Calculated properties

aqueous Si-N bond-breaking etch reaction between two HF molecules and the Si(NH$_2$)(OH)$_2$-NHSiH$_3$ cluster model of SiN_x, with 3 extra water molecules treated explicitly, 1 mol L⁻¹ preassembled etchant, via an associative pathway
functional: ωB97M-V/SMD//B3LYP-D4
remark: this method missed its lab check; probably overstates the barrier, as another protonated group would leave first; ωB97M-V's Si-N barriers are far below those from measured etch rates
overall free-energy barrier ΔG‡ (25 °C, largest climb from the reactants or any earlier minimum): 29.6 kJ/mol
log10(k$_{Eyring}$/s⁻¹) per bond at 25 °C with 1 mol/L pre-associated etchant: 7.6

clean InAs(110), reaction CBr4(g) → CBr3* + Br* (dissociative adsorption; CBr3 goes to the In atom and Br to the As atom) at two bonded surface atoms (bare In and bare As), 1.57 nm² cell
functional: r2SCAN+rVV10
ZPE correction to the adsorption energy of the unreacted adsorbed state: 0.00 eV

amorphous Ga-Zn mixed oxide with a molar Ga-to-Zn ratio of 2:1, Ga atom (bonded to 4 O; 3.62 Å from the defect) at an O vacancy (charge 0; the missing O was bonded to 2 Ga and 1 Zn; nearest metals Ga at 1.2 Å, Ga at 1.5 Å, Zn at 2.7 Å, Ga at 3.5 Å and Zn at 3.6 Å)
functional: DFT (r2SCAN)
remark: such values missed their lab check; a learned potential made the glass; includes a lasting rearrangement of the glass
⁷¹Ga C_Q: -29.0 MHz
asymmetry parameter of the nuclear quadrupole interaction: 0.75

diamond cubic silicon in Fd$\bar{3}$m, No. 227, defect pair of an iron interstitial and a substitutional gold atom (Fe$_\text{i}$–Au$_\text{Si}$), most favourable atomic arrangement for each defect charge
functional: DD-r2SCAN
remark: the spin is unsure
relaxation volume ΔV$_{rel}$ of the -1 charge state, Fermi energy at the valence band edge: 7.7 Å3
relaxation volume ΔV$_{rel}$ of the -1 charge state, Fermi energy at the conduction band edge: 10.4 Å3
minimum dE_f/dε over defect orientations for biaxial tensile strain in the (001) plane, q = -1, E$_F$ at the VBM: -68 meV/%
maximum dE_f/dε over defect orientations for biaxial tensile strain in the (001) plane, q = -1, E$_F$ at the VBM: -44 meV/%
minimum ∂E$_{form}$/∂ε over orientations, uniaxial tension along [110] with lateral relaxation, charge state -1, Fermi level at E$_v$: -44 meV/%
maximum strain derivative of the defect formation energy over orientations, uniaxial tension along [110], charge state -1, Fermi level at the VBM: 3 meV/%

wurtzite aluminum nitride in P6$_3$mc, No. 186, defect pair of a silicon-on-aluminum substitution and a carbon-on-nitrogen substitution (Si$_\text{Al}$–C$_\text{N}$), charge +1, spin 1/2, about Cs symmetry, nucleus: Al with 3 N at 1.86 to 1.87 Å and 1 C at 2.11 Å, 2.11 Å from the atom with the most spin
functional: hybrid DFT (HSE06)
remark: the isotropic part lacks core polarization
isotropic hyperfine parameter a for ²⁷Al: 17.6 MHz
²⁷Al anisotropic hyperfine constant b (A∥ = a + 2b): 15.7 MHz

amorphous In-Ga mixed oxide with a molar In-to-Ga ratio of 1:2, O atom (neighbours Ga at 1.84 Å (which has 4 O), Ga at 1.89 Å (5 O), Ga at 2.11 Å (5 O)), defect-free, melt-quenched sample 7, broadened by 1 eV, energy scale aligned to the experimental peak of ZnO
functional: r2SCAN with a full core hole
remark: not checked against measurements; a learned potential made the glass
maximum cross-section σ$_{max}$ of the 1st of 3 O K-edge absorption peaks: 1.14 Mb
O K-edge XANES peak height (absolute cross section, 2nd of 3 peaks): 1.03 Mb
σ$_{abs}$ at the 3rd of 3 O K-edge peaks: 0.37 Mb

zinc-blende ZnS in F$\bar{4}$3m, No. 216, scandium-on-zinc substitution (Sc$_\text{Zn}$), defect charge of +1
functional: DFT (r2SCAN)
average Bader charge of 4 S atoms 2.4 Å from the defect center: -1.05 e
average Bader charge of 11 Zn atoms 3.9 Å from the defect center: 0.94 e

monoclinic zirconia in P2$_1$/c, No. 14, defect pair of a tantalum-on-zirconium substitution and a calcium-on-zirconium substitution (Ta$_\text{Zr}$–Ca$_\text{Zr}$), most favourable atomic arrangement for each defect charge
functional: hybrid DFT (HSE06)
remark: the supercell may bias an open shell's anisotropy; its two charges lie on unlike sites or axes; not checked against measurements
(-1/-2) charge transition level above the VBM at -1.5% hydrostatic volume change: 5.022 eV
(-1/-2) charge transition level above the VBM at +1.5% hydrostatic volume change: 4.971 eV
(-1/-2) charge transition level above the VBM at -2% biaxial strain in the (001) plane: 5.184 eV
(-1/-2) charge transition level above the VBM at +2% biaxial strain in the (001) plane: 4.849 eV
(-1/-2) charge transition level above the VBM at -1% strain under uniaxial stress along [100]: 5.038 eV
(-1/-2) charge transition level above the VBM at +1% strain under uniaxial stress along [100]: 4.937 eV

P42/nmc tetragonal Hf$_{0.5}$Zr$_{0.5}$O$_2$ containing 3.12% calcium and 3.12% tungsten on the metal sites, zero external stress, random alloy modelled by one Hf$_{15}$Zr$_{15}$CaWO$_{64}$ SQS
functional: r2SCAN+rVV10
average transverse effective charge Z*$_T$ of Ca: 2.51 e
average transverse effective charge Z*$_T$ of Hf: 5.33 e
average transverse effective charge Z*$_T$ of Zr: 5.40 e
average transverse effective charge Z*$_T$ of W: 6.15 e
average transverse effective charge Z*$_T$ of O: -2.65 e

O at an interstitial site in amorphous In-Ga oxide (In:Ga = 1:5 at. ratio), at a site where it rests at charge 0 as a peroxide ion, with O bonded to Ga at 1.86 Å, Ga at 2.35 Å, and O bonded to Ga at 2.04 Å, Ga at 2.19 Å, In at 2.32 Å
functional: HISS
remark: a learned potential made the glass; not checked against measurements, and a related check on crystals missed; one site in one model; includes a lasting rearrangement of the glass
(0/-2) transition level below the conduction band: 1.84 eV
(0/-2) transition level above the valence band: 2.43 eV

ruthenium in P6$_3$/mmc, No. 194, Ti randomly substituted for Ru, 6.2 for every 100 atomic sites of the perfect crystal
functional: DFT (PBEsol)
electronic density of states at the Fermi energy, N(E$_F$): 0.83 states/(eV atom)

clean wz-ZnO(10$\bar{1}$0) surface, ordered monolayer of the phosphonic acid C12H24F3O3P (R-PO(OH)2 → RPO3H* + H*, R = 12,12,12-trifluorododecyl, H* on a surface anion), 2.39 × 10¹⁴ molecules/cm², 2 per cell
functional: r2SCAN+rVV10 on rev-vdW-DF2 geometries
remark: not checked against measurements; protons moved, so the layer isn't quite the equation's product
energy of reaction per attached molecule starting from the unfunctionalised substrate and the gas (negative if downhill): -4.39 eV

wurtzite GaN in P63mc, Fe on Ga's site next to Ge on Ga's site, charge 0, spin 2, about C1 symmetry, nucleus: Ga with 4 N at 1.90 to 2.00 Å, 3.17 Å from the atom with the most spin
functional: hybrid DFT (HSE06)
remark: the isotropic part lacks core polarization
smallest-magnitude principal value of the ⁶⁹Ga hyperfine tensor: 7.00 MHz
intermediate-magnitude principal value of the ⁶⁹Ga hyperfine tensor: 7.91 MHz
principal value of A(⁶⁹Ga) with the greatest magnitude: 9.11 MHz

β-silicon nitride, bismuth-on-silicon substitution (Bi$_\text{Si}$), charge -2, spin 1/2, about Cs symmetry, nucleus: Bi with 4 N at 2.17 to 2.55 Å, part of the defect and with the most spin
functional: DD-PBE0 on HSE06 geometries
site spin magnetisation (Voronoi-cell integration): 0.492 electrons

4H-SiC in P63mc, Ti on Si's site next to interstitial C, 4H polytype, charge +1, spin 1/2, on the quasi-cubic site of Si, about Cs symmetry
functional: PBEsol on HSE06 geometries
remark: this charge is never the stable one
net spin magnetization summed over all C sites: 0.58 electrons
net spin magnetization summed over all Si sites: 0.14 electrons
net spin magnetization summed over all Ti sites: 0.28 electrons

an extra Rh atom in densified amorphous SiO2, charge 0, mean over cells' lowest sites
functional: PBEsol on r2SCAN geometries
remark: not checked against measurements; the glass is a bond-switching model
solution energy referenced to bulk Rh: 4.24 eV
solution energy relative to an isolated Rh atom: -2.44 eV

HfS2 (P-3m1) with P on 1.04% of the S sites (3.1×10²⁰ cm⁻³), bulk layered crystal, periodic array of neutral dopants, at the undoped r2SCAN+rVV10 lattice, no spin-orbit coupling
functional: r2SCAN on r2SCAN+rVV10 geometries
remark: not checked against measurements
computed host bandgap before doping: 1.388 eV

the gas-phase dissociative ionization e⁻ + Sc(vinyl)3 → Sc(vinyl)2⁺ + C2H3 + 2 e⁻
functional: B2GP-PLYP-D3(BJ)//ωB97X-D3(BJ)
remark: not checked against measurements
thermodynamic threshold (T = 0 K): 9.19 eV

GeAsSe in Pnna, No. 52, lithium interstitial (Li$_\text{i}$)
functional: DD-RSH-CAM
remark: this charge state isn't settled
d$_{NN}$(Li–Se) at q = +1: 2.53 Å
d$_{NN}$(Li–Se) at q = -1: 2.53 Å
d$_{NN}$(Li–Se) at q = -2: 2.52 Å

fragmentation of adsorbed CH$_2$CHN(CH$_2$)CH$_2$ into CH$_2$CHNCH$_2$ and CH$_2$ adspecies on Al-terminated Ni$_2$Al$_3$(10$\bar{1}$1)
functional: RPBE//rev-vdW-DF2
remark: not checked against measurements
reaction energy at infinite separation of the adsorbed species: -1.06 eV

bare TiO$_2$ anatase (101) surface, C atom (in C4H12HfN2; bonded to 3 H and N; one of 4 alike) of the adsorbed product of the step Hf(NMe2)3* → Hf(NMe2)2* + NMe2* (earlier: Hf(NMe2)4 dissociates at its bond to NMe2), areal coverage of 0.86 per square nanometer
functional: PBEsol ΔSCF on r2SCAN+rVV10 geometries
remark: not checked against measurements; the product may have lower forms
core-level shift of C 1s, referenced to C bonded to 3 H and N in isolated Hf(NMe2)4, mean of 8 such atoms: -0.39 eV

V_Si near the SiO$_2$/Si(111) interface, 1.5 Å deep on the Si side of interface 2, 4 Si bonds at the site
functional: DFT (r2SCAN)
remark: one site in one model; shallow levels aren't counted; includes a wider rearrangement of the stack
equilibrium charge state for any Fermi level position in the Si gap: 0.00 e

surface reaction CH$_3$CH(CH$_3$)OH_ads → CH$_3$CH(CH$_2$)OH_ads + H_ads on Mo(110) with 1.7 × 10¹⁴ cm⁻² of preadsorbed C$_6$H$_6$, slab cell with a surface area of 1.75 nm²
functional: rev-vdW-DF2
remark: this method missed its lab check on clean surfaces' barriers; any barrier to entering the layer is left out
TS energy vs. gas-phase reactant: 0.11 eV

niobium nitride in Fm$\bar{3}$m, No. 225, tensile loading in the [221] direction, uniaxial stress state
functional: DFT (r2SCAN)
remark: this method missed its lab check; in r2SCAN the structure is unstable, or nearly so, even before it's strained; the functionals may not fail in the same way; earlier instabilities weren't tested
ideal tensile strength (first maximum of the true stress): 13.6 GPa
theoretical strength as a fraction of the modulus of elasticity E: 0.068